DFT results

* cubic Mo6IrCu [Pm-3, no. 200], Ag(Cu) defect, site fraction 1/4: DFT-r2SCAN substitution energy E_sub 1.04 eV